First-principles data

When cyclo[CCCH2CH2CCCH2CH2] adsorbed on Ir(100) is calculated with rev-vdW-DF2, the net Bader charge on the adsorbate is -0.60 e, the work function change on adsorption (one adsorbate per 1.19 nm²) is -0.92 eV and the highest harmonic wavenumber of the adsorbate is 3011 cm-1.

We ran RPBE//rev-vdW-DF2 on the bond-breaking step that turns adsorbed SiF4 into adsorbed SiF3 plus fluorine adatom on Co/Si-terminated CoSi2(110) (remark: not checked against measurements) and found that its reaction energy (each species adsorbed separately) is -0.12 eV.

We ran rev-vdW-DF2 on an ordered monolayer of the alcohol C8H18O (R-OH → RO* + H*, R = octyl, H* on a surface anion) on clean rutile GeO2(110) slab (packing density 3.74 molecules/nm², 2 per supercell) (remark: this kind of calculation missed its lab check; sensitive to the slab's thickness; such changes were mostly too negative; protons moved, so the layer isn't quite the equation's product) and found that its change in work function on coating (the step in the vacuum level, with no band bending) is -2.32 eV.

We ran ωB97M-V/SMD//B3LYP-D4 on the aqueous cleavage of the Si-Si bond of Si(SiH3)(OH)2-SiH3 (a cluster model of silicon) by OH⁻ (4 further explicit waters, etchant at 1 mol/L, associative path) (remark: this method missed its lab check) and found that its electronic energy of the reactant complex relative to the separated reactants is -86.5 kJ/mol, its electronic energy of the first transition state relative to the separated reactants (Si-O forms) is -43.9 kJ/mol, its electronic energy of the first intermediate relative to the separated reactants (adduct) is -65.4 kJ/mol, its electronic energy of the second transition state relative to the separated reactants (Si-Si breaks) is -60.0 kJ/mol, its electronic energy of the second intermediate relative to the separated reactants (with the bond broken and a new group on the center) is -91.5 kJ/mol and its electronic energy of the third transition state relative to the separated reactants (H transfer) is -70.0 kJ/mol.

We ran r²SCAN on crystalline InGaZnO4 (R3m) at a substitutional Sb doping level of 3.1×10²¹/cm³ (Zn-site fraction 25%) (crystal with Ga and Zn in separate layers, ordered array of neutral dopants, lattice fixed at undoped r2SCAN, site symmetry 1, no SOC) (remark: not checked against measurements; the host is distorted throughout the cell; another form is close in energy, and other methods may prefer it) and found that its band velocity relative to the undoped band's (corrected for the array's band folding, at the Fermi surface) is 0.83, its spectral weight kept by the unfolded band (at the Fermi surface) is 75 %, its share of the band on Sb (at the Fermi surface) is 7.7 % and its share of the band on the replaced atom before doping (at the Fermi surface) is 1.9 %.

When a Si atom (in SiH; bonded to H, and to 4 Mo of the surface) of reacted SiH3 (split into SiH (on Mo) and 2 × H (on Mo)) on bare Mo(110) (coverage 0.89 per nm²) is calculated with PBEsol ΔSCF on r2SCAN+rVV10 geometries (remark: not checked against measurements; other products may be lower), the core-level Si 2p3/2 binding-energy shift (relative to Si bonded to 4 H in gaseous SiH4, after adding the adsorbate-free surface's work function) is -3.58 eV.

When a Ge–Zr defect pair (Ge(Si)–Zr(Si)) in α-quartz silicon(IV) oxide (charge -1, spin 1/2, about C1 symmetry, nucleus: O with 1 Si at 1.61 Å, 1 Ge at 1.95 Å and 1 Zr at 2.57 Å, 1.95 Å from the atom with the most spin) is calculated with HSE06 (remark: a lower, rearranged state exists), the isotropic ¹⁷O hyperfine coupling a is -132 MHz, the axial ¹⁷O hyperfine coupling b (A∥ = a + 2b) is -24.4 MHz, the quadrupole coupling eQVzz/h of ¹⁷O is 3.94 MHz, the field-gradient asymmetry η is 0.82, the net spin on the atom (in its Voronoi cell) is 0.156 electrons and the net s spin on the atom (in its PAW sphere) is 0.015 electrons.

We ran HSE06 on r2SCAN geometries on F-43m ZnSe with [Li_Zn] = 1.4×10²¹ cm⁻³ (6.25% of Zn sites) (neutral dopants in a periodic supercell, undoped r2SCAN lattice parameters, without SOC) (remark: this method missed its lab check) and found that its rise of the absorption edge is 0.537 eV, its optical effective mass of the holes is 0.726 m_e and its unscreened plasma energy is 1.62 eV.